Simulation summary

Q: What does LAK on r2SCAN geometries give for an In atom (bonded to 5 O; 2.83 Å from the defect) at an O vacancy holding one H (charge -1; as H on metal; the missing O was bonded to 2 In and 2 Zn; nearest metals In at 1.7 Å, In at 2.0 Å, Zn at 2.3 Å, Zn at 2.9 Å and Ga at 3.6 Å) in amorphous indium gallium zinc oxide with an atomic ratio of In:Ga:Zn = 5:1:3 (remark: such values missed their lab check, which had only other elements; a learned potential made the glass; it may ionize in a larger cell; metals trap two of the electrons, and in HSE06 such forms are almost never as stable as charge +1)?
A: The ¹¹⁵In quadrupolar coupling constant C_Q is 248 MHz.

Q: What does HSE06 on r2SCAN geometries give for an In atom (bonded to 6 O; 3.83 Å from the defect) at interstitial H (charge -1; as H on metal; nearest metals Ga at 1.6 Å, In at 2.3 Å, In at 2.9 Å, In at 3.5 Å and In at 3.6 Å) in amorphous In-Ga oxide (In:Ga = 2:1) (remark: such values missed their lab check, which had only other elements; a learned potential made the glass; usually not the lowest form at this charge; includes a lasting rearrangement of the glass)?
A: The ¹¹⁵In quadrupolar coupling constant C_Q is 193 MHz.

Task: estimate the HSE06 on r2SCAN geometries result for an In atom (bonded to 4 O and 1 H; to 5 O without the defect; 2.12 Å from the defect) at an O vacancy holding one H (charge +1; as H on metal; the missing O was bonded to 2 In and 2 Ga; nearest metals Ga at 1.9 Å, In at 2.1 Å, In at 2.3 Å, Ga at 2.5 Å and Ga at 3.7 Å) in amorphous In-Ga oxide (In:Ga = 1:2) (remark: such values missed their lab check, which had only other elements; a learned potential made the glass; the structure isn't a minimum in HSE06).
Answer: ¹¹⁵In quadrupolar coupling constant C_Q 294 MHz

Task: estimate the HSE06 on r2SCAN geometries result for an In atom (bonded to 6 O; 3.76 Å from the defect) (the lower in coupling of 2 such) at an O vacancy holding two H (charge 0; as two H on metals; the missing O was bonded to 4 In; nearest metals In at 2.1 Å, In at 2.2 Å, In at 2.4 Å, In at 2.6 Å and In at 3.8 Å) in amorphous indium gallium zinc oxide with an atomic ratio of In:Ga:Zn = 3:1:1 (remark: such values missed their lab check, which had only other elements; a learned potential made the glass; the structure isn't a minimum in HSE06).
Answer: ¹¹⁵In quadrupolar coupling constant C_Q -265 MHz

Q: What does LAK on r2SCAN geometries give for an In atom (bonded to 6 O; 3.25 Å from the defect) at interstitial H (charge -1; as H on metal; nearest metals Zn at 1.7 Å, Zn at 1.7 Å, Zn at 2.5 Å, Zn at 2.7 Å and In at 3.0 Å) in amorphous indium gallium zinc oxide with an atomic ratio of In:Ga:Zn = 2:1:3 (remark: such values missed their lab check, which had only other elements; a learned potential made the glass; usually not the lowest form at this charge; includes a lasting rearrangement of the glass)?
A: The ¹¹⁵In quadrupolar coupling constant C_Q is 105 MHz.

Task: estimate the LAK on r2SCAN geometries result for an In atom (bonded to 6 O; 2.81 Å from the defect) at interstitial H (charge +1; as a hydroxyl; nearest metals Ga at 2.4 Å, Zn at 2.5 Å, In at 2.6 Å, In at 2.8 Å and Zn at 3.4 Å) in amorphous In-Ga-Zn oxide (In:Ga:Zn = 1:4:1) (remark: such values missed their lab check, which had only other elements; a learned potential made the glass; the sign means little, as η is near 1).
Answer: ¹¹⁵In quadrupolar coupling constant C_Q -159 MHz

Q: What does r²SCAN give for an In atom (bonded to 5 O at 2.12 to 2.25 Å) in amorphous indium gallium zinc oxide with an atomic ratio of In:Ga:Zn = 2:1:2 (quenched sample no. 5, free of defects) (remark: such values missed their lab check, which had only other elements; a learned potential made the glass)?
A: The ¹¹⁵In quadrupolar coupling constant C_Q is -142 MHz and the asymmetry parameter of the nuclear quadrupole interaction is 0.82.

Q: What does HSE06 on r2SCAN geometries give for an In atom (bonded to 5 O at 2.10 to 2.16 Å) in indium zinc oxide (amorphous, 2 In per 1 Zn) (quenched sample no. 4, free of defects) (remark: such values missed their lab check, which had only other elements; a learned potential made the glass)?
A: The ¹¹⁵In quadrupolar coupling constant C_Q is 153 MHz.

Task: estimate the r²SCAN result for an In atom (bonded to 4 O and 1 H; to 5 O without the defect; 2.24 Å from the defect) at an O vacancy holding one H (charge +1; as H on metal; the missing O was bonded to 4 In; nearest metals In at 2.0 Å, In at 2.4 Å, In at 2.4 Å, In at 2.9 Å and In at 3.4 Å) in indium zinc oxide (amorphous, 5 In per 1 Zn) (remark: such values missed their lab check, which had only other elements; a learned potential made the glass; the sign means little, as η is near 1).
Answer: ¹¹⁵In quadrupolar coupling constant C_Q -250 MHz and asymmetry parameter of the nuclear quadrupole interaction 0.90

Q: What does HSE06 on r2SCAN geometries give for an In atom (bonded to 5 O at 2.00 to 2.32 Å) in amorphous In-Ga-Zn oxide (In:Ga:Zn = 3:2:1) (defect-free, quenched sample 5) (remark: such values missed their lab check, which had only other elements; a learned potential made the glass)?
A: The ¹¹⁵In quadrupolar coupling constant C_Q is -309 MHz.

Q: What does HSE06 on r2SCAN geometries give for an In atom (bonded to 5 O at 2.10 to 2.18 Å) in amorphous In-Ga-Zn oxide (In:Ga:Zn = 2:1:1) (defect-free, quenched sample 8) (remark: such values missed their lab check, which had only other elements; a learned potential made the glass)?
A: The ¹¹⁵In quadrupolar coupling constant C_Q is 234 MHz.

Task: estimate the LAK on r2SCAN geometries result for an In atom (with a share of the trapped electrons; neighbours O at 2.19, 2.26, 2.28, 2.33 and 2.39 Å; nearest metal Zn at 2.76 Å; 1.8 Å from the defect) at an O vacancy (charge 0; the missing O was bonded to 1 In and 2 Zn; nearest metals Zn at 1.8 Å, In at 1.8 Å, Zn at 1.8 Å, In at 3.4 Å and In at 3.4 Å) in amorphous In-Ga-Zn oxide (In:Ga:Zn = 1:3:2) (remark: such values missed their lab check, which had only other elements; a learned potential made the glass; the sign means little, as η is near 1).
Answer: ¹¹⁵In quadrupolar coupling constant C_Q -216 MHz and asymmetry parameter of the nuclear quadrupole interaction 0.92

Q: What does HSE06 on r2SCAN geometries give for an In atom (bonded to 6 O; 3.63 Å from the defect) at interstitial H (charge -1; as a hydroxyl; nearest metals Zn at 2.4 Å, In at 2.4 Å, Zn at 2.4 Å, In at 2.5 Å and Zn at 2.9 Å) in amorphous In-Ga-Zn oxide (In:Ga:Zn = 5:1:6) (remark: such values missed their lab check, which had only other elements; a learned potential made the glass; the structure isn't a minimum in HSE06; it may ionize in a larger cell; metals trap two of the electrons, and in HSE06 such forms are almost never as stable as charge +1)?
A: The ¹¹⁵In quadrupolar coupling constant C_Q is -146 MHz.

Task: estimate the HSE06 on r2SCAN geometries result for an In atom (bonded to 5 O; 2.87 Å from the defect) at interstitial H (charge +1; as a hydroxyl; nearest metals In at 2.8 Å, Zn at 2.8 Å, In at 2.9 Å, Ga at 3.4 Å and In at 3.7 Å) in amorphous indium gallium zinc oxide with an atomic ratio of In:Ga:Zn = 10:1:1 (remark: such values missed their lab check, which had only other elements; a learned potential made the glass; includes a lasting rearrangement of the glass).
Answer: ¹¹⁵In quadrupolar coupling constant C_Q -284 MHz

Q: What does LAK on r2SCAN geometries give for an In atom (neighbours O at 2.12, 2.13, 2.14, 2.18 and 2.22 Å; nearest metal Ga at 3.15 Å; 2.54 Å from the defect) at interstitial H (charge +1; as a hydroxyl; nearest metals In at 2.5 Å, Zn at 2.5 Å, In at 2.6 Å, In at 2.8 Å and In at 3.0 Å) in amorphous indium gallium zinc oxide with an atomic ratio of In:Ga:Zn = 4:1:1 (remark: such values missed their lab check, which had only other elements; a learned potential made the glass)?
A: The ¹¹⁵In quadrupolar coupling constant C_Q is 239 MHz and the asymmetry parameter of the nuclear quadrupole interaction is 0.35.

Q: What does HSE06 on r2SCAN geometries give for an In atom (bonded to 5 O; 3.81 Å from the defect) at interstitial H (charge -1; as H on metal; nearest metals Zn at 1.6 Å, Ga at 1.7 Å, Zn at 3.0 Å, Ga at 3.2 Å and In at 3.3 Å) in a-InGaZnO4 cooled at a rate of 3 × 10¹² K/s (remark: such values missed their lab check, which had only other elements; a learned potential made the glass; usually not the lowest form at this charge)?
A: The ¹¹⁵In quadrupolar coupling constant C_Q is -268 MHz.

Q: What does LAK on r2SCAN geometries give for an In atom (bonded to 4 O; to 6 O without the defect; 3.82 Å from the defect) at an O vacancy holding one H (charge -1; as H on metal; the missing O was bonded to 1 In and 2 Ga; nearest metals Ga at 1.9 Å, Ga at 1.9 Å, Zn at 3.0 Å, Ga at 3.1 Å and Ga at 3.2 Å) in amorphous indium gallium zinc oxide with an atomic ratio of In:Ga:Zn = 1:2:1 (remark: such values missed their lab check, which had only other elements; a learned potential made the glass; it may ionize in a larger cell; metals trap two of the electrons, and in HSE06 such forms are almost never as stable as charge +1; includes a lasting rearrangement of the glass)?
A: The ¹¹⁵In quadrupolar coupling constant C_Q is 226 MHz.

Q: What does LAK on r2SCAN geometries give for an In atom (bonded to 5 O and 1 H; to 5 O without the defect; 2.15 Å from the defect) at an O vacancy with one H 2.0 Å away (charge -1; as H on metal; the missing O was bonded to 1 In and 3 Zn; the metals nearest to the vacant site are In at 1.6 Å, Zn at 1.9 Å, Zn at 2.1 Å, Zn at 2.6 Å and Zn at 3.3 Å) in indium zinc oxide (amorphous, 1 In per 1 Zn) (remark: such values missed their lab check, which had only other elements; a learned potential made the glass; it may ionize in a larger cell; metals trap two of the electrons, and in HSE06 such forms are almost never as stable as charge +1)?
A: The ¹¹⁵In quadrupolar coupling constant C_Q is -160 MHz.

Q: What does r²SCAN give for an In atom (bonded to 6 O; 2.51 Å from the defect) at interstitial H (charge -1; as a hydroxyl; nearest metals In at 2.5 Å, In at 2.6 Å, In at 2.6 Å, In at 2.7 Å and In at 3.0 Å) in In2O3 in the amorphous phase (remark: such values missed their lab check, which had only other elements; a learned potential made the glass; it may ionize in a larger cell; metals trap two of the electrons, and in HSE06 such forms are almost never as stable as charge +1; includes a lasting rearrangement of the glass)?
A: The ¹¹⁵In quadrupolar coupling constant C_Q is 178 MHz and the asymmetry parameter of the nuclear quadrupole interaction is 0.43.

Task: estimate the HSE06 on r2SCAN geometries result for an In atom (bonded to 5 O at 2.05 to 2.17 Å) in amorphous indium gallium zinc oxide with an atomic ratio of In:Ga:Zn = 1:3:6 (quenched sample no. 8, free of defects) (remark: such values missed their lab check, which had only other elements; a learned potential made the glass).
Answer: ¹¹⁵In quadrupolar coupling constant C_Q -157 MHz

Q: What does r²SCAN give for an In atom (bonded to 5 O; 3.35 Å from the defect) at an O vacancy holding one H (charge -1; as H on metal; the missing O was bonded to 5 Zn; nearest metals Zn at 1.8 Å, Zn at 1.9 Å, Zn at 2.1 Å, Zn at 2.2 Å and Zn at 2.3 Å) in indium zinc oxide (amorphous, 1 In per 2 Zn) (remark: such values missed their lab check, which had only other elements; a learned potential made the glass; it may ionize in a larger cell; metals trap two of the electrons, and in HSE06 such forms are almost never as stable as charge +1)?
A: The ¹¹⁵In quadrupolar coupling constant C_Q is -160 MHz and the asymmetry parameter of the nuclear quadrupole interaction is 0.63.

Q: What does HSE06 on r2SCAN geometries give for an In atom (bonded to 5 O; 3.34 Å from the defect) at an O vacancy (charge +2; the missing O was bonded to 1 In and 3 Zn; nearest metals Zn at 1.7 Å, Zn at 1.9 Å, Zn at 2.5 Å, In at 2.7 Å and Zn at 3.3 Å) in amorphous In-Zn oxide (In:Zn = 1:5) (remark: such values missed their lab check, which had only other elements; a learned potential made the glass; includes a lasting rearrangement of the glass)?
A: The ¹¹⁵In quadrupolar coupling constant C_Q is 143 MHz.

Q: What does HSE06 on r2SCAN geometries give for an In atom (bonded to 6 O at 2.10 to 2.24 Å) in indium gallium oxide (amorphous, 1 In per 1 Ga) (quenched sample no. 8, free of defects) (remark: such values missed their lab check, which had only other elements; a learned potential made the glass)?
A: The ¹¹⁵In quadrupolar coupling constant C_Q is -107 MHz.

Q: What does HSE06 on r2SCAN geometries give for an In atom (bonded to 6 O at 2.07 to 2.27 Å) in amorphous In-Ga-Zn oxide (In:Ga:Zn = 2:3:1) (defect-free, quenched sample 3) (remark: such values missed their lab check, which had only other elements; a learned potential made the glass)?
A: The ¹¹⁵In quadrupolar coupling constant C_Q is -82 MHz.